First-principles data

[PBE0-D3(BJ)//ωB97X-D3(BJ)] gas-phase dissociative ionization e⁻ + Si(vinyl)F → SiF + C2H3⁺ + 2 e⁻ (remark: not checked against measurements): thermodynamic threshold energy at 0 K = 12.27 eV
[ωB97M-V//ωB97X-D3(BJ)] gas-phase dissociative electron attachment e⁻ + BH2Et → BHEt⁻ + H (remark: not checked against measurements; a ground state's spin is unsure): thermodynamic threshold energy at 0 K = 4.28 eV